We ran r2SCAN on the (010) surface of SrCaCuSi3 [Fmmm] (ending in SrCa over CuSi3) and found that its E_vac − EF is 3.35 eV.

When a (100)-oriented surface of pyrochlore bismuth ruthenate (top layer Bi (out of Bi2Ru2), then 3 O (out of 5 O) and O) is calculated with r2SCAN, the E_vac − EF is 3.29 eV.